- Tl2TiCl6 (Fm-3m), temperature: 600, doping: 21: r2SCAN's bands with HSE06's correction to the gap (without spin-orbit coupling) calculated Eg of the input bands (negative values indicate overlap) 3.00 eV
- PbSnI4 (P2_1/m), temperature: 300, doping: 20: r2SCAN's bands with HSE06+D3's correction to the gap (without spin-orbit coupling) calculated Eg of the input bands (negative values indicate overlap) 1.88 eV